Simulation summary

H₂(ads) + I(ads) → HI(ads) + H(ads) on Si-terminated Mo₅Si₃(110) by harmonic transition-state theory on rev-vdW-DF2 (remark: this method missed its lab check on barriers) → log10(kf/s⁻¹) at 200 °C, per site at unit coverages -4.5, log10(kf/s⁻¹) at 300 °C, per site at unit coverages -2.1, log10(kf/s⁻¹) at 400 °C, per site at unit coverages -0.3, common logarithm of the rate constant of the back reaction in s⁻¹ per site, at 300 °C and unit coverages 9.6
hydroxylated monoclinic HfO2(-111), with 2.3 terminal OH and 2.3 bridging OH per nm², surface O atom (bonded to H and Hf, and to Hf of the adsorbate; 0.2 Å above the adsorbate-free surface's top heavy atom) beside intact adsorbed Hf(OtBu)4, coverage 0.57 per nm² by PBEsol ΔSCF on r2SCAN+rVV10 geometries (remark: its lab check passed, but had no case like this) → BE(O 1s) relative to E_vac of the surface prior to adsorption (single-line experimental calibration) 536.78 eV, O 1s CLS relative to the substrate component 1.43 eV
alpha-Al2O3 (R-3c), C on O's site, charge +4, atom: O with 1 C at 1.32 Å and 2 Al at 1.96 to 1.99 Å, 1.3 Å from the defect by r2SCAN ΔSCF (remark: such values missed their lab check; metastable, as the same atoms form a lower defect) → O 1s core-level shift relative to the perfect crystal 4.53 eV, initial-state contribution to the O 1s core-level shift relative to the perfect crystal 4.93 eV, final-state contribution to the O 1s core-level shift relative to the perfect crystal -0.40 eV
non-crystalline Al₂O₃ layer over a non-crystalline In₃GaZn₂O₈ underlayer, O vacancy with added N (charge +1; 7.0 Å into the amorphous In3GaZn2O8 from the interface; nearest its centre are N at 0.0 Å, O at 1.5 Å and In at 2.2 Å) in a stack by PBEsol on HSE06 geometries (remark: atoms' shifts narrowly missed their lab check; one small model of the interface; includes a wider rearrangement of the stack) → defect-induced initial-state ΔEB(O 1s) for one atom at a distance of 1.5 Å from the defect center 1.98 eV, initial-state contribution to the defect-induced In 3d binding-energy shift ΔEB, averaged over 2 atoms 2.2 Å from the defect center (algebraically lower of 2 distinct shifts at that distance) 0.07 eV, defect-induced In 3d core-level binding energy shift (initial-state approximation, single atom at 2.2 Å from the defect centre, higher-valued of 2 groups there) 0.46 eV, defect-induced initial-state ΔEB(O 1s) for one atom at a distance of 2.8 Å from the defect center -0.10 eV, defect-induced initial-state ΔEB(O 1s) for one atom at a distance of 2.9 Å from the defect center -0.04 eV, defect-induced initial-state ΔEB(O 1s) for one atom at a distance of 3.0 Å from the defect center 0.69 eV
Ge(111) surface with each topmost Ge atom bonded to one H atom, etch step (*Ge)Ge(OH)3 + HF(g) → *GeH + GeF(OH)3(g) (HF breaking the last Ge-Ge back bond), 1.25 nm² cell by r2SCAN+rVV10 → Ge-F distance at the transition state (a bond that the reaction forms) 2.10 Å, Ge-H distance at the transition state (a bond that the reaction forms) 1.76 Å, fluorine–hydrogen separation in the transition state for the bond that breaks 1.36 Å, TS bond distance of the Ge–Ge bond cleaved in the reaction 2.80 Å, lower bound for the imaginary wavenumber at the transition state 843 cm-1
cubic gallium(III) phosphide, Ga-site Cu, charge 0, spin 1, about C3v symmetry by DD-PBE0 on HSE06 geometries (remark: sensitive to the k-mesh) → total net spin on copper atoms 0.35 electrons, total net spin on gallium atoms 0.20 electrons, total net spin on phosphorus atoms 1.45 electrons
plasma-free ALD of Ru on Ru(10-15) with Ru(CH2=CHCH=CH2)(C6H5C2H5) dosed first and N₂H₄ second, doses: 10 Pa for 2 s then 100 Pa for 10 s, with 5 s purges, PhEt: ethylbenzene by a mean-field microkinetic model on rev-vdW-DF2 (worse than guessing on published processes) (remark: this model missed its lab check; every site acts as a step edge in the model; the precursor already loosens a ligand as it lands; the model has no sink for the precursor's carbon, so any that stays limits growth; no growth of Ru, with solid C favoured; that may be false, as this functional puts deposition too far uphill) → net growth per cycle (GPC) of Ru at 100 °C 0.00 atoms/nm²
ZrO₂:Ho (18.8 cat%) in the monoclinic P21/c phase with compensating V_O on 4.69% of sites, stress-free, one quasi-random Zr26Ho6O61 cell by GGA-PBEsol (remark: not checked against measurements; the polar phase is strongly distorted; a more distorted form of the stress-free polar phase is lower) → energy relative to the polar o-phase (Pca2_1) -22.5 meV per formula unit